First-principles data

Within GGA-PBE, CoRuAl2 [P4/mmm] (SL with (m, n) = (1, 1)) is found to have an in-plane ρλ product of 9.671 10⁻¹⁶ Ω m², a product of resistivity and electron mean free path along the c direction of 10.87 10⁻¹⁶ Ω m², an isotropic Poisson ratio (VRH) of 0.258, a longitudinal wave velocity of the polycrystalline aggregate of 6.910 km s⁻¹, a S-wave velocity of the polycrystalline material of 3.948 km s⁻¹ and a Debye temperature from elastic constants of 560.4 K.
Within GGA-PBEsol, hcp magnesium (P = 4 GPa) is found to have an in-plane ρλ product of 9.817 10⁻¹⁶ Ω m² and a product of resistivity and electron mean free path along the c direction of 8.976 10⁻¹⁶ Ω m².
Within r²SCAN, RhRu3 [P-6m2] is found to have an in-plane ρλ product of 4.822 10⁻¹⁶ Ω m² and a product of resistivity and electron mean free path along the c direction of 7.653 10⁻¹⁶ Ω m².
CaF2-type cobalt disilicide (uniaxial [001] strain of +0.75%) was studied in r²SCAN, where its in-plane ρλ product equals 9.501 10⁻¹⁶ Ω m², its product of resistivity and electron mean free path along the c direction equals 9.292 10⁻¹⁶ Ω m², its strain energy equals 0.291 meV/atom and its uniaxial normal stress (compression negative) equals 1.032 GPa.
Within GGA-PBEsol, HfZn3 [I4/mmm] (on the lattice of HfAl3) is found to have an in-plane ρλ product of 7.861 10⁻¹⁶ Ω m² and a product of resistivity and electron mean free path along the c direction of 7.481 10⁻¹⁶ Ω m².
MoCu [P4/mmm] was studied in WC, where its in-plane ρλ product equals 4.738 10⁻¹⁶ Ω m² and its product of resistivity and electron mean free path along the c direction equals 12.09 10⁻¹⁶ Ω m².
B1 lanthanum monosulfide ((001) biaxial strain, ε = +3%) was studied in RPBE, where its in-plane ρλ product equals 12.79 10⁻¹⁶ Ω m², its product of resistivity and electron mean free path along the c direction equals 11.02 10⁻¹⁶ Ω m², its strain energy equals 25.70 meV/atom and its direction-averaged in-plane stress σip (positive for tension) equals 4.784 GPa.
D022 NbPd3 [I4/mmm] was studied in r²SCAN, where its in-plane ρλ product equals 11.68 10⁻¹⁶ Ω m² and its product of resistivity and electron mean free path along the c direction equals 19.25 10⁻¹⁶ Ω m².
hcp yttrium [P6_3/mmc] was studied in r²SCAN, where its in-plane ρλ product equals 16.78 10⁻¹⁶ Ω m² and its product of resistivity and electron mean free path along the c direction equals 6.383 10⁻¹⁶ Ω m².
Within r²SCAN, WTa3 [P4/mmm] (cell parameters taken from WMo3) is found to have an in-plane ρλ product of 4.529 10⁻¹⁶ Ω m² and a product of resistivity and electron mean free path along the c direction of 5.005 10⁻¹⁶ Ω m².
Within r²SCAN, MoC2 [P6/mmm] (on the lattice of MoB2) is found to have an in-plane ρλ product of 3.283 10⁻¹⁶ Ω m² and a product of resistivity and electron mean free path along the c direction of 3.905 10⁻¹⁶ Ω m².
B2 YZn [Pm-3m] ((001) biaxial strain, ε = +1%) was studied in GGA-PBEsol, where its in-plane ρλ product equals 10.16 10⁻¹⁶ Ω m², its product of resistivity and electron mean free path along the c direction equals 10.59 10⁻¹⁶ Ω m², its strain energy equals 1.316 meV/atom and its direction-averaged in-plane stress σip (positive for tension) equals 0.957 GPa.
Nb2B [P-3m1] (on the lattice of Nb2C) was studied in r²SCAN, where its in-plane ρλ product equals 8.340 10⁻¹⁶ Ω m² and its product of resistivity and electron mean free path along the c direction equals 15.57 10⁻¹⁶ Ω m².
Within GGA-PBEsol, NbTiCN [P3m1] (cell parameters taken from NbMoCN) is found to have an in-plane ρλ product of 7.932 10⁻¹⁶ Ω m² and a product of resistivity and electron mean free path along the c direction of 16.35 10⁻¹⁶ Ω m².
rock-salt titanium carbide ((001) biaxial strain, ε = +0.8%) was studied in GGA-PBEsol, where its in-plane ρλ product equals 23.32 10⁻¹⁶ Ω m², its product of resistivity and electron mean free path along the c direction equals 23.99 10⁻¹⁶ Ω m², its strain energy equals 2.337 meV/atom and its direction-averaged in-plane stress σip (positive for tension) equals 4.707 GPa.
Within r²SCAN, NbVSi [P3m1] is found to have an in-plane ρλ product of 10.61 10⁻¹⁶ Ω m² and a product of resistivity and electron mean free path along the c direction of 13.55 10⁻¹⁶ Ω m².
fcc platinum ((001) biaxial strain, ε = -3%) was studied in GGA-PBEsol, where its in-plane ρλ product equals 3.472 10⁻¹⁶ Ω m², its product of resistivity and electron mean free path along the c direction equals 3.580 10⁻¹⁶ Ω m², its strain energy equals 24.39 meV/atom and its direction-averaged in-plane stress σip (positive for tension) equals -10.09 GPa.
Within GGA-PBEsol, LaRhGa3 [I4mm] is found to have an in-plane ρλ product of 9.543 10⁻¹⁶ Ω m², a product of resistivity and electron mean free path along the c direction of 19.75 10⁻¹⁶ Ω m², an isotropic Poisson ratio (VRH) of 0.354, a longitudinal wave velocity of the polycrystalline aggregate of 4.190 km s⁻¹, a S-wave velocity of the polycrystalline material of 1.992 km s⁻¹ and a Debye temperature from elastic constants of 248.8 K.
Within GGA-PBEsol, Pd2AuAgSn [P3m1] is found to have an in-plane ρλ product of 9.951 10⁻¹⁶ Ω m², a product of resistivity and electron mean free path along the c direction of 11.94 10⁻¹⁶ Ω m², an isotropic Poisson ratio (VRH) of 0.413, a longitudinal wave velocity of the polycrystalline aggregate of 3.715 km s⁻¹, a S-wave velocity of the polycrystalline material of 1.429 km s⁻¹ and a Debye temperature from elastic constants of 182.8 K.
barium-I (uniaxial [111] strain of -2.4%) was studied in r²SCAN, where its in-plane ρλ product equals 24.65 10⁻¹⁶ Ω m², its product of resistivity and electron mean free path along the c direction equals 26.27 10⁻¹⁶ Ω m², its strain energy equals 2.518 meV/atom and its uniaxial normal stress (compression negative) equals -0.510 GPa.
Within GGA-PBEsol, delta-AuSn [P6_3/mmc] is found to have an in-plane ρλ product of 10.33 10⁻¹⁶ Ω m² and a product of resistivity and electron mean free path along the c direction of 11.99 10⁻¹⁶ Ω m².
Within GGA-PBEsol, γ-titanium aluminide [P4/mmm] ((001) biaxial strain, ε = +3%) is found to have an in-plane ρλ product of 8.078 10⁻¹⁶ Ω m², a product of resistivity and electron mean free path along the c direction of 11.11 10⁻¹⁶ Ω m² and a direction-averaged in-plane stress σip (positive for tension) of 4.266 GPa.
TaNbN [P4/nmm] was studied in GGA-PBEsol, where its in-plane ρλ product equals 6.844 10⁻¹⁶ Ω m², its product of resistivity and electron mean free path along the c direction equals 29.56 10⁻¹⁶ Ω m², its isotropic Poisson ratio (VRH) equals 0.311, its longitudinal wave velocity of the polycrystalline aggregate equals 5.887 km s⁻¹, its S-wave velocity of the polycrystalline material equals 3.084 km s⁻¹ and its Debye temperature from elastic constants equals 438.4 K.
HfTiCN [P3m1] was studied in r²SCAN, where its in-plane ρλ product equals 19.33 10⁻¹⁶ Ω m² and its product of resistivity and electron mean free path along the c direction equals 8.200 10⁻¹⁶ Ω m².
Within r²SCAN, HfTaN2 [P-3m1] is found to have an in-plane ρλ product of 8.222 10⁻¹⁶ Ω m² and a product of resistivity and electron mean free path along the c direction of 18.42 10⁻¹⁶ Ω m².
CoAgAl3 [P3m1] was studied in r²SCAN, where its in-plane ρλ product equals 13.89 10⁻¹⁶ Ω m², its product of resistivity and electron mean free path along the c direction equals 28.05 10⁻¹⁶ Ω m², its isotropic Poisson ratio (VRH) equals 0.246, its longitudinal wave velocity of the polycrystalline aggregate equals 6.502 km s⁻¹, its S-wave velocity of the polycrystalline material equals 3.774 km s⁻¹ and its Debye temperature from elastic constants equals 503.2 K.
Mo [Im-3m] (-0.8% biaxial strain in the (001) plane) was studied in GGA-PBEsol, where its in-plane ρλ product equals 5.786 10⁻¹⁶ Ω m², its product of resistivity and electron mean free path along the c direction equals 5.786 10⁻¹⁶ Ω m², its strain energy equals 3.678 meV/atom and its direction-averaged in-plane stress σip (positive for tension) equals -4.774 GPa.
Within r²SCAN, AlCu [P6_3/mmc] is found to have an in-plane ρλ product of 13.38 10⁻¹⁶ Ω m² and a product of resistivity and electron mean free path along the c direction of 11.84 10⁻¹⁶ Ω m².
fcc calcium [Fm-3m] ((001) biaxial strain, ε = -3%) was studied in DFT-LDA, where its in-plane ρλ product equals 13.11 10⁻¹⁶ Ω m² and its product of resistivity and electron mean free path along the c direction equals 13.54 10⁻¹⁶ Ω m².
Within GGA-PBEsol, TaNbMo [I4mm] is found to have an in-plane ρλ product of 5.619 10⁻¹⁶ Ω m² and a product of resistivity and electron mean free path along the c direction of 9.171 10⁻¹⁶ Ω m².
Within GGA-PBEsol, Na2F [P-3m1] is found to have an in-plane ρλ product of 19.23 10⁻¹⁶ Ω m².
Within GGA-PBEsol, AuIn2 [Fm-3m] (-3% equibiaxial strain in (001), other strain components zero) is found to have an in-plane ρλ product of 11.20 10⁻¹⁶ Ω m², a product of resistivity and electron mean free path along the c direction of 10.05 10⁻¹⁶ Ω m² and a direction-averaged in-plane stress σip (positive for tension) of -5.553 GPa.